Simulation summary

When a neutral B interstitial in W2MnB2 (P4/mbm) (30-atom cell) is calculated with PBEsol (remark: not the ground state; doubtful), the highest spin moment of any atom is 1.629 μB.

When tin incorporated on the vanadium sublattice (Sn$_{V}$) in palmierite-type O$_{8}$Sr$_{3}$V$_{2}$ (dopant: Sn, 25%) is calculated with r2SCAN (remark: doubtful: the cell's symmetry or starting geometry may have kept it from a lower structure), the highest spin moment of any atom is 0.319 μB.

When the neutral magnesium self-interstitial (Mg$_{i}$) in Mg$_{3}$MoO$_{6}$ (R$\bar{3}$) (40 atoms/cell) is calculated with r2SCAN+rVV10 (remark: doubtful: differences from other cells or methods may come from unequal k-meshes, smearings or other settings), the highest spin moment of any atom is 0.556 μB.

We ran B3LYP on a neutral C vacancy in CsCO3 (R-3c) (40-atom cell) and found that its highest spin moment of any atom is 0.234 μB.